Mn3As in P6322
functional: r²SCAN
remark: not the ground state
electronic density of states near the Fermi level (within about 0.2 eV): 0.741 states/eV per atom
spin polarization near EF: -55.90 %
maximum local spin moment: 3.880 μB

BiCo2F9 in P321
functional: GGA-PBEsol
formation energy from the elements: -1.91 eV atom⁻¹

IrPtNiGa in P4/nmm
functional: HSE
electronic density of states near the Fermi level (within about 0.2 eV): 0.230 states/eV per atom
spin polarization near EF: -10.14 %
maximum local spin moment: 1.268 μB

Pd4Cu5 in I4/mmm
functional: MACE-MPA-0 (machine-learned potential)
Hill shear modulus: 48.25 GPa
VRH Young's modulus: 130.3 GPa
elastic stiffness coefficient c11: 216.7 GPa
elastic stiffness coefficient c12: 86.15 GPa
elastic stiffness coefficient c13: 132.3 GPa
elastic stiffness coefficient c33: 167.5 GPa

Ag2SiSe3 in Cc
functional: TASK
mh* (harmonic average over directions): 0.534 mₑ

Sr2La2NiW2O12 in R-3m, at 10 GPa
functional: r²SCAN
cell parameter a: 5.464 Å
unit cell dimension c: 26.08 Å
density: 7.917 g/cm^3
⟨dNN⟩: 2.040 Å
shortest O–neighbor distance in the first coordination shell: 1.837 Å
distance from oxygen to the furthest atom in its first coordination sphere: 1.978 Å

GeSi5 in P3m1, +2.4% [11-20] uniaxial strain
functional: PET-MAD-S 1.6 (machine-learned potential)
strain-induced change in total energy: 5.130 meV/atom
applied uniaxial stress (σ > 0 for tension): 3.278 GPa

HgCd3Se2Te2 in R3m, -3% biaxial strain in the (10-10) plane
functional: GGA-PBEsol
calculated energy band gap: 0.00 eV